We ran HSEsol on Ba₂Zn₄BiP₃ [C222] and found that its DOS within ~0.4 eV of E_F is 0.259 states/eV per atom.
We ran GAM on Ga₂PN [P4/mmm] and found that its DOS within ~0.4 eV of E_F is 0.424 states/eV per atom.